[HSE06] (001) LaIrIn4 surface [Pmma], 7.4 Å thick: vacuum work function = 3.55 eV
[PBEsol] TaRu3Co2Al4 [Amm2] (remark: without LO-TO splitting): highest Γ-point phonon frequency = 385 1/cm